1. hydroxylated α-cristobalite SiO<sub>2</sub>(101) (single silanols, 4.9 OH/nm²), Si atom (in Cl2HO3Si; bonded to O and 2 Cl, and to O of the surface) of the adsorbed product of the step O-SiHCl2* + O3 → O-SiCl2(OOOH)* (earlier: SiHCl3 binds at O-H and loses Cl as HCl), coverage 0.61 per nm²: HSE06 ΔSCF on r2SCAN+rVV10 geometries (remark: not checked against measurements; the product may have lower forms) shift in silicon 2p3/2 binding energy from that of silicon bonded to H and 3 Cl in SiHCl<sub>3</sub> vapour -0.35 eV
2. HfF<sub>4</sub>(-111) slab, reaction Hf* + 4 F* + 3 Si(CH3)3(OCH3)(g) → Hf vacancy + HfF(OCH3)3(g) + 3 SiF(CH3)3(g) at a top Hf atom (originally bonded to 6 F), 1.78 nm² cell: rev-vdW-DF2//r2SCAN+rVV10 (remark: r2SCAN+rVV10 missed its lab check on which materials etch) overall reaction energy per removed atom 2.07 eV
3. MgSe₈Zn₇ (F4̄3m, no. 216), K replacing Zn, at the 4b lattice site of an ordered alloy, with 4 selenium neighbours averaging 2.47 Å from the site, grown to favour this defect most, with potassium at a chemical potential of -2.18 eV and zinc at -1.56 eV, taking the pure elements as zero: r2SCAN with HSE06 band edges (remark: not converged with the cell's size; not checked against measurements) formation energy E<sub>f</sub> of the defect with charge +1 for a Fermi level at the top of the valence band 2.39 eV, formation energy E<sub>f</sub> of the defect with charge -1 for a Fermi level at the top of the valence band 3.02 eV, formation energy ΔE<sub>f</sub> with the Fermi level at the center of the bandgap 1.78 eV
4. the gas-phase dissociation MoO2(NH2)(iPr-amd) → MoO2(NH2) + iPr-amd, iPr-amd: N,N'-diisopropylacetamidinato: r2SCAN-D4//ωB97X-D3(BJ) (remark: not checked against measurements) 0 K bond dissociation energy 3.73 eV
5. wurtzite GaN (P63mc), Fe on Ga's site next to Li on Ga's site, charge -2, Cs symmetry: RPBE at r2SCAN's lattice average distance between the defect Li atom and 4 neighboring N atoms 2.002 Å
6. h-BN (P63/mmc), N on B's site next to O on N's site, at the measured lattice, charge 0, spin 1/2, about Cs symmetry, nucleus: B with 3 N at 1.46 to 1.48 Å, 2.49 Å from the atom with the most spin, mean of 2 alike: r2SCAN on HSE06 geometries (remark: in a test radical the isotropic part was over 25% off the all-electron value) isotropic ¹¹B hyperfine coupling constant 13.6 MHz, A<sub>dip</sub>(¹¹B) (A∥ = A<sub>iso</sub> + 2A_dip) 3.02 MHz
7. one adsorbed titanium atom at a step with a triangular microfacet (B type) on the (111) surface of rhodium: GGA-PBEsol E<sub>step</sub> − E<sub>terrace</sub> (adatom at the lower step edge) -0.604 eV
8. cubic diamond (C), Na<sub>C</sub> center, net spin 3 μB at charge 0 and 2 μB at charge -1: r²SCAN (remark: the spin is unsure; such values missed their lab check) free-to-bound emission linewidth at 0 K (electron capture in charge state 0) 0.04 eV, emission linewidth at 0 K for hole capture by the -1 charge state 0.12 eV
9. a shorted capacitor of polar (Pca21) ZrO2 (001) between Ti-ended TiN(111) electrodes, 8 cation planes thick, rock-salt TiN strained to fit the film, abrupt single-domain model, polarization counted from cubic fluorite, with 1/2 O removed and 1/2 N added for each outermost cation at its top interface, polarized toward the top interface, planes counted from the interface that the polarization points away from: r2SCAN+rVV10 (remark: not checked against measurements) local cation–anion polar displacement normal to the interface at cation plane 2 0.23 Å, local cation–anion polar displacement normal to the interface at cation plane 3 0.24 Å, local cation–anion polar displacement normal to the interface at cation plane 4 0.25 Å, local cation–anion polar displacement normal to the interface at cation plane 5 0.25 Å, local cation–anion polar displacement normal to the interface at cation plane 6 0.24 Å, local cation–anion polar displacement normal to the interface at cation plane 7 0.21 Å
10. reaction of ReF<sub>6</sub> with HCOOH to form Re(HCOO)F<sub>5</sub> and HF in the gas phase: PBE0-D3(BJ)//ωB97X-D3(BJ) (remark: the same calculation in ωB97M-V missed its lab check on activation energies; strong spin-orbit coupling is left out) enthalpic barrier at 298 K from infinitely separated reactants along the doublet reaction path 41.0 kJ/mol
11. wurtzite ZnO with Ca on 50% of the cation sites, stress-free, one quasi-random Zn24Ca24O48 cell, single domain: r2SCAN+rVV10 (remark: not checked against measurements) e<sub>33</sub> 2.35 C m⁻², e<sub>31</sub> -0.48 C m⁻², e<sub>15</sub> -0.21 C m⁻², e31,f -2.39 C m⁻²
12. (0001) surface of β-Si<sub>3</sub>N<sub>4</sub> covered with 6.0 F/nm² and 6.0 NH/nm², etch step (*N)SiF3 + Cl(g) → *N• + SiClF3(g) (Cl• breaking the last Si-N back bond, from the Si side; once the site has reacted with 2 HF), 1.50 nm² cell: rev-vdW-DF2//r2SCAN+rVV10 (remark: r2SCAN+rVV10 missed its lab check on barriers; semilocal DFT tends to lower or remove radicals' barriers) activation energy from the adsorbed state 0.57 eV, reverse reaction barrier with the products still adsorbed 0.38 eV